* diffusion of the pair of substitutional O and a vacancy on N sites along the Σ5 (210)[001] symmetric tilt grain boundary in rock-salt TiN: RPBE (remark: not checked against measurements) segregation energy from the same defect in bulk TiN (negative if bound) -0.30 eV